## CsAg3Se2 (cesium silver selenide) (C2/m, no. 12), n-type carriers
r2SCAN + SOC results
remark: The undoped crystal's own electrons and holes change the coefficient by 10 μV/K or more up to 10¹⁸ per cm³ at 600 K and up to 10¹⁹ at 900 K, and the second set's often at heavier doping and lower temperature too. Those values hang on the gap, and on giving electrons and holes the same relaxation time. r2SCAN usually makes a gap too narrow. HSE06 gives these bands a gap of 0.94 eV
thermoelectric power at 300 K and a carrier density of 1e+18 cm⁻³: -289 μV K⁻¹
thermoelectric power at 300 K and a carrier density of 1e+19 cm⁻³: -121 μV K⁻¹
thermoelectric power at 300 K and a carrier density of 1e+20 cm⁻³: -38 μV K⁻¹

## KAuF4 (potassium gold fluoride) (I4/mcm, no. 140), n-type carriers
r2SCAN + SOC results
thermoelectric power at 300 K and a carrier density of 1e+18 cm⁻³: -735 μV K⁻¹
thermoelectric power at 300 K and a carrier density of 1e+19 cm⁻³: -537 μV K⁻¹
thermoelectric power at 300 K and a carrier density of 1e+20 cm⁻³: -340 μV K⁻¹
thermoelectric power at 300 K and a carrier density of 1e+21 cm⁻³: -154 μV K⁻¹